DFT results

r²SCAN+rVV10 gives the etch step *GeF + HF(g) → *GeF-F + H (on 1 O) (HF splitting its H-F bond) on GeO₂(110) (rutile) with a fluorinated surface of 5.6 terminal and 5.6 bridging F per square nanometre (simulation cell of 1.07 nm²) (remark: other bonds change too; sensitive to the slab's thickness) a ΔE_ZPE, adsorbed reactant to TS of -0.02 eV, a ZPE(TS) − ZPE(separated reactants) of 0.03 eV and a ZPE correction to the reaction energy (separated reactants → product) of 0.12 eV.

r²SCAN+rVV10 predicts that the reaction O-ZrCl(OH)2* + H2O → O-Zr(OH)3* + HCl (co-reactant's ligand exchange; following O-H* + ZrCl4 → O-ZrCl3* + HCl and then O-ZrCl3* + H2O → O-ZrCl2(OH)* + HCl and then O-ZrCl2(OH)* + H2O → O-ZrCl(OH)2* + HCl; the grafted Zr is bonded to one O and one OH of the surface) on (101) face of α-cristobalite (SiO₂) bearing 4.9 single silanols (≡Si–OH) per square nanometre (in-plane supercell area of 1.63 nm²) (remark: the saddle may be that of another motion) has a change in zero-point energy from the adsorbed initial state to the transition state of -0.14 eV and a zero-point energy of the transition state relative to that of the isolated reactants of -0.05 eV.

r²SCAN+rVV10 gives the etch step (*Si)GeF3 + HF(g) → *SiH + GeF4(g) (HF breaking the last Ge-Si back bond; once the site has reacted with 2 HF) on Si₀.₅Ge₀.₅(100)(2×1) with two H per dimer (one on each atom) (at the germanium atom originally bound to fluorine at 1.73, 1.75 and 1.75 Å and to silicon at 2.39 Å, with the 2.39 Å bond being cleaved, 1.22 nm² slab model) (remark: one random arrangement of the alloy) a ΔE_ZPE, adsorbed reactant to TS of -0.16 eV, a ZPE(TS) − ZPE(separated reactants) of -0.09 eV and a ZPE correction to the reactant adsorption energy of 0.07 eV.

r²SCAN+rVV10 gives the etch step (*N)2(*NH)SiF + HF(g) + NH3(g) → (*N)(*NH)SiF2 + *NH + NH3(g) (HF breaking the Si-N back bond (to *N), with NH3 as the proton's relay) on β-Si₃N₄(0001) surface with 6.0 OH groups and 6.0 NH groups per nm² (simulation cell of 1.50 nm²) (remark: a proton is already shared or passed in the adsorbed state; the surface is metastable, as it has a lower form) a ΔE_ZPE, adsorbed reactant to TS of -0.04 eV and a change in zero-point energy on co-adsorption of the two molecules before they react of 0.18 eV.

r²SCAN+rVV10 predicts that the etch step (*Ge)(*GeH)GeF2 + H2O(g) → (*GeH)GeF2(OH) + *GeH (H2O breaking the Ge-Ge back bond; once the site has reacted with 1 HF) on H/Ge(110) at a coverage of one H on every top-layer Ge atom (simulation cell of 1.36 nm²) (remark: the saddle covers only part of the step) has a ΔE_ZPE, adsorbed reactant to TS of 0.01 eV and a ZPE(TS) − ZPE(separated reactants) of 0.07 eV.

r²SCAN+rVV10 predicts that the etch step *Al + *OH + HBr(g) → *Al-Br + H2O(g) (HBr turning OH into H2O) on hydroxyl-covered α-phase Al₂O₃(0001), terminal OH 5.1 nm⁻², bridging OH 5.1 nm⁻² (simulation cell of 1.37 nm²) (remark: other bonds change too; the saddle covers only a later part of the step) has a zero-point correction to the activation barrier (from the start of the path) of 0.02 eV and a ZPE(TS) − ZPE(separated reactants) of 0.17 eV.

r²SCAN+rVV10 gives the ligand transfer F* + Hacac → acac* + HF, which hands acac to a top Li atom (originally bonded to 5 F) on LiF(100) (1.18 nm² cell) (remark: the saddle may be that of another motion) a ZPE(TS) − ZPE(adsorbed state) of -0.01 eV and a zero-point correction to the apparent activation barrier, measured from the separated reactants of -0.01 eV.

r²SCAN+rVV10 gives the reaction GaMe3 → GaMe2* + Me* (dissociative adsorption) on clean (100) surface of TiN (A = 1.16 nm² per surface cell) (remark: its electronic state is in doubt; the saddle may be that of another motion) a change in activation energy on including ZPE, with the adsorbed state as the initial state of -0.06 eV and a ΔZPE of the transition state relative to the separated reactants of -0.04 eV.

r²SCAN+rVV10 gives the etch step *SH + *SH → *S + H2S(g) (H2S forming from SH and a neighbouring SH; once the site has reacted with 2 HBr) on clean zincblende ZnS(110) (surface area of 1.22 nm² per cell) (remark: the initial surface may have a lower form) a ZPVE correction to the reaction barrier of -0.03 eV and a ZPE correction to the reaction energy with products fully separated of -0.07 eV.

r²SCAN+rVV10 predicts that the reaction F* + H* → HF(g) (recombinative desorption) at two neighbouring top atoms (C-F and C-H) on otherwise H-covered 4H-SiC(000-1) (0.98 nm² cell) has a zero-point vibrational energy correction to the activation barrier of -0.19 eV and a zero-point correction to ΔE_rxn to the separated products of -0.12 eV.

r²SCAN+rVV10 predicts that the reaction SiH3* + H* → SiH4(g) (recombinative desorption) at two neighbouring top atoms (In-SiH3 and In-H) on H-precovered InN(0001), reaction site excepted (H coverage of 3/4 monolayer, surface supercell of 1.30 nm²) (remark: its electronic state is in doubt) has a ZPE correction to Ea of -0.04 eV.

r²SCAN+rVV10 predicts that the reaction O-ZnEt* + H2O → O-Zn(OH)* + C2H6 (co-reactant's ligand exchange; following O-H* + ZnEt2 → O-ZnEt* + C2H6; the grafted Zn is bonded to one O and one OH of the surface) on hydroxylated (110) face of rutile SnO₂ with 4.7 terminal OH and 4.7 bridging OH per nm² (A = 1.29 nm² per surface cell) (remark: sensitive to the slab's thickness) has a change in activation energy on including ZPE, with the adsorbed state as the initial state of -0.10 eV, a ΔZPE of the transition state relative to the separated reactants of 0.00 eV and a zero-point energy correction to the adsorption energy before reaction of 0.10 eV.

r²SCAN+rVV10 gives the etch step *ZrBr + HBr(g) → *ZrBr-Br + H (on 1 O), where Br is shared with Zr (HBr splitting its H-Br bond; once the site has reacted with 1 HBr) on pristine (001) facet of monoclinic-phase ZrO₂ (simulation cell of 1.07 nm²) (remark: the saddle may be that of another motion; the surface is metastable, as it has a lower form) a ΔE_ZPE, adsorbed reactant to TS of -0.02 eV and a ZPE(TS) − ZPE(separated reactants) of 0.02 eV.

r²SCAN+rVV10 predicts that the reaction NH3(g) → NH2* + H* (dissociative adsorption; NH2 goes to the Ge atom and H to the Sn atom) at the two atoms of one dimer (bare Ge and bare Sn) on clean Ge(001)-2×1 (2.56 nm² cell) has a change in activation energy on including ZPE, with the adsorbed state as the initial state of -0.22 eV, a ΔZPE of the transition state relative to the separated reactants of -0.10 eV, a zero-point energy correction to the adsorption energy before reaction of 0.13 eV and a zero-point energy correction to the reaction energy from the separated reactants to the product of -0.07 eV.

r²SCAN+rVV10 predicts that the ligand transfer F* + AlH(CH3)2 → H* + AlF(CH3)2, which hands H to a top Al atom (originally bonded to 5 F) on AlF₃ in the amorphous phase (surface area of 1.39 nm² per cell) (remark: one site of one small amorphous model) has a ZPE(TS) − ZPE(adsorbed state) of -0.05 eV, a zero-point correction to the apparent activation barrier, measured from the separated reactants of 0.07 eV, a zero-point correction to the adsorption energy before reaction of 0.11 eV and a zero-point energy correction to the reaction energy, from separated reactants to separated products of 0.02 eV.

r²SCAN+rVV10 gives the reaction B(CH3)3(g) → B(CH3)2* + CH3* (dissociative adsorption) at two neighbouring top atoms (bare C and bare C) on otherwise H-terminated diamond (111) surface (A = 0.88 nm² per surface cell) a change in activation energy on including ZPE, with the adsorbed state as the initial state of 0.00 eV.

r²SCAN+rVV10 gives the etch step *NiI + *I → NiI2(g) (the Ni is an adatom, and takes I from the terrace) on Ni(111) with 1.2×10¹⁴ I/cm² on its terrace (surface area of 0.83 nm² per cell) a ZPVE correction to the reaction barrier of -0.01 eV.

r²SCAN+rVV10 predicts that the reaction AsH3(g) + Cl* → AsH2* + HCl(g) (exchange with a surface group; the molecule's H atom bonds to the surface group's Cl atom, and the rest of the molecule stays on the surface) at a surface Ga atom on otherwise clean GaAs(001) c(4x4)α (H-capped neighbouring As, middle dimer of the block, lateral cell 1.28 nm²) has a change in activation energy on including ZPE, with the adsorbed state as the initial state of -0.11 eV, a ΔZPE of the transition state relative to the separated reactants of -0.05 eV, a zero-point energy correction to the adsorption energy before reaction of 0.06 eV and a zero-point energy correction to the reaction energy from the separated reactants to the separated products of -0.02 eV.

r²SCAN+rVV10 gives the reaction O-H* + O-Ti(NEt2)3* → (O)2Ti(NEt2)2* + HNEt2 (later ligand exchange; following O-H* + Ti(NEt2)4 → O-Ti(NEt2)3* + HNEt2; the grafted Ti is bonded to one O of the surface) on anatase TiO₂(001) ALD starting surface with 4.7 terminal hydroxyls (OH) per nm² (A = 1.28 nm² per surface cell) a ZPVE correction to the energy barrier, referenced to an intermediate of -0.02 eV.

r²SCAN+rVV10 gives the reaction O-H* + VOCl3 → O-VOCl2* + HCl (first ligand exchange) on hydroxylated (1̄11) surface of monoclinic HfO₂, bearing 2.3 terminal and 2.3 bridging OH groups per square nanometre (A = 1.31 nm² per surface cell) (remark: the saddle covers only part of the step; the saddle may be that of another motion) a ΔZPE of the activation barrier, relative to the path's initial state of -0.01 eV and a ΔZPE of the transition state relative to the separated reactants of 0.02 eV.

r²SCAN+rVV10 gives the reaction In(CH3)2* → InCH3* + CH3* (decomposition of an adsorbed fragment; the group's CH3 moves to a surface Al atom that is three or more bonds from its site, and its In atom bonds to a surface N atom that is two bonds from its site) at two bonded surface atoms (Al-H and N-In(CH3)2) on AlN(101̄0), otherwise clean (in-plane supercell area of 1.23 nm²) (remark: the saddle may be that of another motion) a zero-point vibrational energy correction to the activation barrier of -0.03 eV.

r²SCAN+rVV10 gives the reaction Al(CH3)3(g) → Al(CH3)2* + CH3* (dissociative adsorption; Al(CH3)2 goes to the Sb atom and CH3 to the Al atom) at two bonded surface atoms (bare Al and bare Sb) on clean AlSb (110) facet (A = 1.61 nm² per surface cell) a change in activation energy on including ZPE, with the adsorbed state as the initial state of -0.02 eV, a ΔZPE of the transition state relative to the separated reactants of 0.05 eV, a zero-point energy correction to the adsorption energy before reaction of 0.07 eV and a zero-point energy correction to the reaction energy from the separated reactants to the product of 0.05 eV.

r²SCAN+rVV10 gives the etch step *NH2 + *NH → *N + NH3(g) (NH3 forming from NH2 and a neighbouring NH; once the site has reacted with 3 HBr) on adsorbate-free β-Mo₂N(001) (surface area of 1.44 nm² per cell) (remark: other bonds change too; r2SCAN+rVV10's magnetism here may be an artefact; the initial surface may have a lower form; the surface is metastable, as it has a lower form) a ZPVE correction to the reaction barrier of -0.16 eV.

r²SCAN+rVV10 predicts that the ligand transfer Cl* + CH3COOH → CH3COO* + HCl, which hands CH3COO to a top Mg atom (originally bonded to 5 Cl) on (101̄4) surface of MgCl₂ (surface area of 1.56 nm² per cell) has a ZPE(TS) − ZPE(adsorbed state) of -0.12 eV, a zero-point correction to the apparent activation barrier, measured from the separated reactants of -0.07 eV, a zero-point correction to the adsorption energy before reaction of 0.05 eV and a zero-point energy correction to the reaction energy, from separated reactants to separated products of -0.12 eV.

r²SCAN+rVV10 gives the reaction SnH3* + H* → SnH2* + H2(g) (elimination from an adsorbed fragment; the group's H leaves with the other site's H) at two bonded surface atoms (Si-SnH3 and Si-H) on otherwise H-passivated Si(110) surface (in-plane supercell area of 1.25 nm²) a zero-point vibrational energy correction to the activation barrier of -0.07 eV.

r²SCAN+rVV10 gives the ligand transfer F* + GaCl3 → Cl* + GaFCl2, which hands Cl to a top In atom (originally bonded to 6 F) on (011̄2) surface of InF₃ (surface area of 1.17 nm² per cell) a ZPE(TS) − ZPE(adsorbed state) of 0.00 eV, a zero-point correction to the apparent activation barrier, measured from the separated reactants of 0.04 eV, a zero-point correction to the adsorption energy before reaction of 0.04 eV and a zero-point energy correction to the reaction energy, from separated reactants to separated products of 0.00 eV.

r²SCAN+rVV10 predicts that the ligand transfer F* + BBr3 → Br* + BFBr2, which hands Br to a top La atom (originally bonded to 9 F) on (0001) surface of LaF₃ (surface area of 1.33 nm² per cell) has a ZPE(TS) − ZPE(adsorbed state) of -0.01 eV, a zero-point correction to the apparent activation barrier, measured from the separated reactants of 0.03 eV, a zero-point correction to the adsorption energy before reaction of 0.04 eV and a zero-point energy correction to the reaction energy, from separated reactants to separated products of 0.03 eV.

r²SCAN+rVV10 gives the etch step *RuF4 + *F → RuF5(g) (the Ru is an adatom, and takes F from the terrace) on RuAl(110) bearing 9.0 F per nm² on the terrace (surface area of 1.00 nm² per cell) (remark: its electronic state is in doubt; other bonds change too; r2SCAN+rVV10's magnetism here may be an artefact) a ΔZPE from the path's initial state to the transition state of -0.02 eV.

r²SCAN+rVV10 predicts that the etch step CH2F2(g) → CH2F (on 1 P) + F (on 1 In) (CH2F2 breaking its C-F bond) on bare InP(110) (1.47 nm² cell) has a ZPE(TS) − ZPE(adsorbed state) of -0.05 eV, a zero-point correction to the apparent activation barrier, measured from the separated reactants of -0.03 eV, a zero-point correction to the adsorption energy before reaction of 0.02 eV and a zero-point energy correction to the reaction energy, from separated reactants to product of -0.02 eV.

r²SCAN+rVV10 predicts that the reaction F* + SiMe3* → SiMe3F (ligand's removal by a reducing agent's fragment; following SiMe3F → SiMe3* + F*; the grafted Si is bonded to one Ir of the surface) on clean Ir(111) (A = 1.02 nm² per surface cell) has a ZPE correction to Ea of -0.01 eV.

r²SCAN+rVV10 gives the etch step *InF3 + *O + HF(g) + H2O(g) → *InF3-F + *O-H + H2O(g) (HF splitting its H-F bond over InF3 and O, with H2O as the proton's relay) on fluorinated bixbyite In2O3(111), with 10.1 F per nm² (at a site with one In that starts bonded to O at 2.09, O at 2.17, O at 2.29, F at 2.11, F at 2.16 and F at 2.24 Å, 1.78 nm² cell) (remark: the surface has many forms, and lower ones may exist) a ΔE_ZPE, adsorbed reactant to TS of -0.08 eV, a ZPE(TS) − ZPE(separated reactants) of 0.12 eV and a change in zero-point energy on co-adsorption of the two molecules before they react of 0.20 eV.

r²SCAN+rVV10 predicts that the etch step *TiBr2 + *Br → TiBr3(g) (the Ti is an adatom, and takes Br from the terrace) on Ti(0001) with 3.4×10¹⁴ Br/cm² on its terrace (surface area of 1.19 nm² per cell) (remark: r2SCAN+rVV10's magnetism here may be an artefact) has a ZPVE correction to the reaction barrier of -0.02 eV.